DFT results

We ran PET-MAD-S 1.6 (machine-learned potential) on the barium aluminum silicide BaAlSi (P$\bar{6}$m2, No. 187) and found that its lowest optical phonon at the zone centre (negative if imaginary) is 127.5 cm⁻¹. When Ag$_2$ClF (P4/mmm, No. 123) is calculated with r2SCAN+rVV10, the calculated smallest direct gap is 2.665 eV. When the V-Mn-Fe compound V$_2$MnFe (P4/mmm, No. 123) is calculated with vdW-DF-cx, the energy of formation is -0.25 eV per atom. We ran LDA on body-centered cubic lanthanum and found that its density of states within about 0.2 eV of the Fermi level is 2.575 states/eV per atom, its mean Fermi velocity is 3.419 10⁵ m/s and its energy relative to the hcp structure is 81.41 meV/atom. We ran LDA on HfTa3Si4 (Pmma) (at 3 GPa) and found that its volume is 15.3 Å³ per atom. We ran r2SCAN on Ge$_5$C$_7$ (Cm, No. 8) and found that its shortest distance from C to its first shell of neighbours is 1.340 Å and its longest distance from C to its first shell of neighbours is 2.171 Å. When RbAu3O2 (P-3m1) is calculated with MS2 (remark: doubtful: it includes the strain energy of another functional's geometry), the energy of formation is -0.18 eV per atom. When D022 TaGa$_3$ is calculated with PBEsol (remark: without LO-TO splitting), the top optical phonon is 233 cm⁻¹. When the Ti-Ta-Ru compound TiTaRu$_2$ (P4/mmm, No. 123) is calculated with PBE, the lattice constant a is 3.111 Å, the lattice constant c is 6.310 Å, the density is 11.72 g/cm³, the mean distance to the nearest neighbour is 2.692 Å, the shortest distance from Ru to its first shell of neighbours is 2.676 Å and the longest distance from Ru to its first shell of neighbours is 3.261 Å. We ran r2SCAN on the gallium aluminum oxide GaAl$_3$O$_6$ (R$\bar{3}$, No. 148) (R$\bar{3}$-type order, 50% pairs of dissimilar atoms) (remark: doubtful: it includes the strain energy of another functional's geometry) and found that its energy relative to the R3 order is 3.393 meV/atom. When MgGeO2 (P4mm) is calculated with PBE+D3(BJ), the hole mass (harmonic mean over directions) is 1.245 m_e. We ran rev-vdW-DF2 on CdPbPCl (P3m1, No. 156) and found that its volume is 25.4 Å³ per atom. When Ba$_2$SrZr$_2$SnO$_9$ (P3m1, No. 156) (pressure: 16 GPa) is calculated with PBE, the volume is 13.5 Å³ per atom. When CdGeCS (Pmm2, No. 25) is calculated with PBEsol, the shear modulus (Hill average) is 41.29 GPa, the Young's modulus (Hill average) is 108.7 GPa, the Poisson's ratio (Hill average) is 0.317, the longitudinal speed of sound in a polycrystal is 5.337 km/s, the transverse speed of sound in a polycrystal is 2.763 km/s and the elastic Debye temperature is 354.1 K. We ran PET-MAD-S 1.6 (machine-learned potential) on TaNb$_3$Si$_3$Ge (Pm, No. 6) (remark: without LO-TO splitting) and found that its top optical phonon is 427 cm⁻¹. When Li$_6$S$_2$HCl (C2, No. 5) is calculated with PET-OMat-S (machine-learned potential), the energy of formation is -1.16 eV per atom.